Computed values

Calculations on a Ga atom (bonded to 5 O; 3.56 Å from the defect) at an O vacancy holding two H (charge 0; as two H on metals; the missing O was bonded to 3 Ga; nearest metals Ga at 1.9 Å, Ga at 1.9 Å, Ga at 2.1 Å, Ga at 3.1 Å and Ga at 3.6 Å) in amorphous oxide of In and Ga in the atomic ratio 1:5 with r²SCAN (remark: not checked against measurements; a learned potential made the glass; with the core hole its sign may differ) yield an initial-state Ga 1s binding-energy shift (relative to its element's mean in the defect-free film) of -0.10 eV and an initial-state Ga 1s binding-energy shift (relative to the same atom without the defect) of -0.07 eV.